Computed values

[r2SCAN+rVV10] C10H20Cl3NbO2 in P-1: electron effective mass mn* (density of states) = 14 m_0, effective DOS Nc (T = 300 K) = 1.3e+21 cm⁻³, energy separation between the two lowest conduction bands = 0.00 eV, valence-band hole effective mass = 32 m_0, density-of-states mass md* for holes = 15 m_0, Nv at room temperature = 1.4e+21 cm⁻³
[r2SCAN+rVV10 shifted to the HSE06 gap] KPd2Se3 in R-3m: RI at 589 nm (polarization ⊥ c) = 3.92, refractive index at 589 nm for light polarized along c = 3.05
[r2SCAN+U] Mg2FeTaO6 in P21/m: elastic constant C11 = 289 GPa, elastic constant C12 = 99.5 GPa, elastic constant C13 = 120 GPa, elastic constant C22 = 350 GPa, elastic constant C23 = 112 GPa, elastic constant C33 = 362 GPa
[r2SCAN+U] KNiAsO4·H2O in Pmn21: Weiss temperature = -31 K
[r²SCAN] CoPd3Pt4 in I4/mmm: interband imaginary permittivity ε″ at 0.5 eV = 125, interband imaginary permittivity ε″ at 0.75 eV = 77, interband imaginary permittivity ε″ at 1 eV = 57, interband imaginary permittivity ε″ at 1.25 eV = 46, interband imaginary permittivity ε″ at 1.5 eV = 37, interband imaginary permittivity ε″ at 2 eV = 22
[r2SCAN shifted to the HSE06 gap] bixbyite-type Pr2O3: direct absorption edge (α = 10 μm⁻¹) = 5.71 eV, direct optical absorption coefficient α at λ = 589 nm = 0.00 per μm, ideal solar cell efficiency for a 0.5 μm thick absorber with direct absorption only = 0.0 %
[r2SCAN+rVV10] C12H18F12FeN6Sb2 in R-3, 121Sb Mössbauer spectrum: chemical isomer shift of antimony with respect to InSb = 9.94 mm/s, quadrupole coupling eQV_zz at the Sb site = 0.12 mm/s, electric field gradient (EFG) Vzz at antimony nuclei = -0.28 ×10²¹ V/m², electric field gradient asymmetry η at the antimony nucleus = 0.00
[r2SCAN+rVV10 shifted to the HSE06 gap] C10H24AlNO in P-1: direct absorption edge (α = 1 μm⁻¹) = 5.73 eV, computed absorption onset energy minus bandgap = 0.23 eV, direct absorption edge (α = 10 μm⁻¹) = 6.77 eV, direct optical absorption coefficient α at λ = 589 nm = 0.00 per μm, ideal solar cell efficiency for a 0.5 μm thick absorber with direct absorption only = 0.0 %
[r²SCAN] KRuF6 in R-3m, 99Ru Mössbauer spectrum: ruthenium isomer shift referenced to metallic ruthenium = 0.09 mm/s, quadrupole coupling eQV_zz at the Ru site = -0.05 mm/s, electric field gradient (EFG) Vzz at ruthenium nuclei = -0.67 ×10²¹ V/m², electric field gradient asymmetry η at the ruthenium nucleus = 0.00
[r2SCAN shifted to the HSE06 gap] briartite (Cu2FeGeS4): RI at 589 nm (polarization ⊥ c) = 3.15, refractive index at 589 nm for light polarized along c = 3.25
[r²SCAN] Hf3Ti2Sn in Cmmm: net spin moment = 0.00 μB/atom
[r2SCAN+rVV10] Rb2CeNdSe4 in P2/m: average Bader volume of Rb = 28.8 Å^3, average Bader volume of Ce = 21.6 Å^3, average Bader volume of Nd = 20.3 Å^3, average Bader volume of Se = 40.2 Å^3